Computed values

Crystal & System & Method & Remark & ΔH‡ (298 K, singlet path, vs. separated reactants) [kJ mol⁻¹] \\
\hline
gas-phase reaction HfCp2Cl2 + SiH(OSiH3)3 → Hf(Si(OSiH3)3)Cp2Cl + HCl & second reactant: a molecular model of a hydride; surface modeled: silica & r²SCAN-D4//ωB97X-D3(BJ) & not checked against measurements & 183.4 \\